* niobium lanthanum oxide glass (La/(Nb+La) = 0.2): r2SCAN with HSE06's shift (remark: a learned potential made the glass) theoretical Tauc gap 4.29 eV
* amorphous Al41Ti21B20Si18 oxide: r2SCAN with HSE06's shift (remark: a learned potential made the glass) theoretical Tauc gap 4.58 eV, refractive index at 633 nm 1.727
* La-Zr-Si-O-N glass (cation ratio La:Zr:Si = 54:39:7, N/(N+O) = 0.45): r2SCAN+rVV10 (remark: a learned potential made the glass) density 5.724 g/cm³, Young's modulus 90.0 GPa, mean coordination of the cations 5.72, mean bond length 2.329 Å, formation energy -2.67 eV/atom
* Ge–Si–Te–Se glass (26 at.% Ge, 18 at.% Si, 19 at.% Te and 37 at.% Se): r2SCAN with HSE06's shift (remark: a learned potential made the glass) refractive index at 1550 nm 3.018
* SiN glass (atomic ratio Si:N = 48:52, 2.834 g/cm3): r2SCAN with HSE06's shift (remark: a learned potential made the glass; this method failed a lab check: refractive index) refractive index at 633 nm 2.359
* In–Si–Se glass (17 at.% In, 19 at.% Si and 64 at.% Se): DFT (r2SCAN) (remark: a learned potential made the glass) static dielectric constant 10.1
* ZnGaWSnOx glass (Zn:Ga:W:Sn = 49:26:14:11): DFT (r2SCAN) (remark: a learned potential made the glass) static dielectric constant 14.8
* amorphous Ge19Se49S32: r2SCAN with HSE06's shift (remark: a learned potential made the glass) refractive index at 1550 nm 2.293
* amorphous Al71Ti13Zr10Si6 oxide: DFT (r2SCAN) (remark: a learned potential made the glass) static dielectric constant 10.2
* As–Sb–Se glass (18 at.% As, 22 at.% Sb and 60 at.% Se): r2SCAN with HSE06's shift (remark: a learned potential made the glass; this method failed a lab check: Tauc gap, between like materials) theoretical Tauc gap 1.39 eV
* Hf-Al-Y-O-N glass (cation ratio Hf:Al:Y = 56:30:14, N/(N+O) = 0.22): DFT (r2SCAN) (remark: a learned potential made the glass) static dielectric constant 16.5
* Hf-Mg-Al-O-N glass (cation ratio Hf:Mg:Al = 74:19:7, N/(N+O) = 0.48): r2SCAN+rVV10 (remark: a learned potential made the glass) density 8.623 g/cm³, Young's modulus 163 GPa, mean coordination of the cations 5.49, mean bond length 2.111 Å, formation energy -2.57 eV/atom
* amorphous Al56Sc28La16 oxide: DFT (r2SCAN) (remark: a learned potential made the glass) static dielectric constant 15.4
* amorphous Hf85Zr9Sc6 oxynitride with 50% N: r2SCAN with HSE06's shift (remark: a learned potential made the glass) theoretical Tauc gap 3.11 eV, refractive index at 633 nm 2.516
* amorphous Si43N42C15 at 2.741 g/cm³: r2SCAN+rVV10 (remark: a learned potential made the glass) Young's modulus 234 GPa, mean bond length 1.791 Å, formation energy -0.638 eV/atom, pressure -6.8 GPa
* amorphous In52Ga48 oxide: DFT (r2SCAN) (remark: a learned potential made the glass) static dielectric constant 14.2
* SiNaZnOx glass (Si:Na:Zn = 65:30:5): r2SCAN with HSE06's shift (remark: a learned potential made the glass) theoretical Tauc gap 5.47 eV, refractive index at 633 nm 1.496
* AlSrTiSiOx glass (Al:Sr:Ti:Si = 55:31:8:6): hybrid DFT (HSE06) (remark: a learned potential made the glass) theoretical gap with tail states 4.69 eV
* Si-Mg-O-N glass (cation ratio Si:Mg = 84:16, N/(N+O) = 0.49): r2SCAN with HSE06's shift (remark: a learned potential made the glass) theoretical Tauc gap 5.17 eV, refractive index at 633 nm 1.769
* Ag–As–Se glass (15 at.% Ag, 31 at.% As and 54 at.% Se): r2SCAN+rVV10 (remark: a learned potential made the glass) density 5.229 g/cm³, Young's modulus 23.3 GPa, mean coordination 3.13, mean bond length 2.548 Å, formation energy -0.0328 eV/atom
* HfSiMgOx glass (Hf:Si:Mg = 57:35:8): r2SCAN+rVV10 (remark: a learned potential made the glass) density 6.378 g/cm³, Young's modulus 110 GPa, mean coordination of the cations 5.31, mean bond length 1.970 Å, formation energy -3.37 eV/atom
* AlYHfOx glass (Al:Y:Hf = 51:31:18): r2SCAN+rVV10 (remark: a learned potential made the glass) density 5.167 g/cm³, Young's modulus 132 GPa, mean coordination of the cations 5.46, mean bond length 2.059 Å, formation energy -3.52 eV/atom
* amorphous Zn75Si17Sn8 oxide: DFT (r2SCAN) (remark: a learned potential made the glass) static dielectric constant 11.0
* HfNbSiOx glass (Hf:Nb:Si = 68:17:15): r2SCAN+rVV10 (remark: a learned potential made the glass) density 7.350 g/cm³, Young's modulus 117 GPa, mean coordination of the cations 5.84, mean bond length 2.030 Å, formation energy -3.43 eV/atom
* GeTaPbLaOx glass (Ge:Ta:Pb:La = 49:27:14:10): DFT (r2SCAN) (remark: a learned potential made the glass) static dielectric constant 12.4
* Si-Al-O-N glass (cation ratio Si:Al = 77:23, N/(N+O) = 0.2): r2SCAN with HSE06's shift (remark: a learned potential made the glass) theoretical Tauc gap 6.10 eV, refractive index at 633 nm 1.615
* SnInAlZnOx glass (Sn:In:Al:Zn = 29:28:25:18): r2SCAN with HSE06's shift (remark: a learned potential made the glass) refractive index at 633 nm 1.967
* zirconium hafnium germanium oxide glass (Zr0.81Hf0.11Ge0.08O2): r2SCAN+rVV10 (remark: a learned potential made the glass) density 5.915 g/cm³, Young's modulus 132 GPa, mean coordination of the cations 6.42, mean bond length 2.120 Å, formation energy -3.51 eV/atom
* ZrTiLaOx glass (Zr:Ti:La = 65:21:14): r2SCAN with HSE06's shift (remark: a learned potential made the glass) theoretical Tauc gap 4.55 eV, refractive index at 633 nm 2.210
* SiAlPOx glass (Si:Al:P = 39:36:25): r2SCAN with HSE06's shift (remark: a learned potential made the glass) theoretical Tauc gap 7.02 eV, refractive index at 633 nm 1.497
* Ge–Te–Se glass (23 at.% Ge, 69.3 at.% Te and 7.7 at.% Se): hybrid DFT (HSE06) (remark: a learned potential made the glass) theoretical gap without tail states 1.31 eV
* amorphous Sb40Se35Te25: DFT (r2SCAN) (remark: a learned potential made the glass) static dielectric constant 41.4